Simulation summary

compound & space group & system & functional & remark & result \\
\hline
(11-20) MoIr surface & P-6m2 & 8.3 Å film & MACE-MPA-0 (machine-learned potential) & - & surface energy per unit area 3.00 J/m2 \\
(010) HfZrTiN3 surface & Imm2 & 6.7 Å film & DFT (r2SCAN) & doubtful: it includes the strain energy of another functional's geometry & surface energy per unit area 1.50 J/m2 \\
CuNiTe2 & - & (10-10)-oriented slab, about 7 Å thick, with Se for the outermost Te & DFT (PBEsol) & - & average DOS within approximately ±0.2 eV of the Fermi level 0.797 states/eV per atom \\
TiMoS2Se2 & P3m1 & neutral Se-on-S antisite (next to 3 Ti), 24-atom cell, from the pure elements & PBE+D3(BJ) & - & ΔEf 0.55 eV \\
ordered CdTe0.5S0.5 & P4/mmm & - & DFT (PBEsol) & - & calculated energy band gap 0.00 eV \\
HfC & P6_3/mmc & - & DFT (r2SCAN) & - & volume per atom 14.8 Å^3/atom \\
(001) rutile MoO2 surface & P4_2/mnm & 7.9 Å film & DFT (LDA) & doubtful: the cells may differ in a second way, such as a distortion that only some of them made, so their differences needn't come from the stated change & average DOS within approximately ±0.2 eV of the Fermi level 0.547 states/eV per atom; maximum atom-resolved spin moment 0.002 Bohr magnetons \\
(111) Ru2P surface & Fm-3m & 9.5 Å film & vdW-DF & - & average DOS within approximately ±0.2 eV of the Fermi level 1.366 states/eV per atom \\
RuCo2 & - & (100) film, about 9 Å thick ({10-12} on the underlying hexagonal axes), with Al for the outermost Co & DFT (LDA) & - & net magnetic moment μ 0.30 Bohr magnetons per atom \\
zinc-blende AlAs & F-43m & (110) surface, 6.0 Å film & r2SCAN+D3(BJ) & - & surface energy per unit area 1.05 J/m2 \\
(11-20) ordered Ga0.2Al0.8As surface & R3m & 6.1 Å film & PBE+D3(BJ) & - & ionization potential 5.36 eV \\
ZrPt2Se2S4 & - & two-dimensional crystal & DFT (PBE) & - & harmonic average of the effective mass of holes over crystal directions 1.358 m₀; enthalpy of mixing from the two-dimensional end members Zr3Se2S4 and Pt3Se2S4 of the same structure type 68.44 meV/atom \\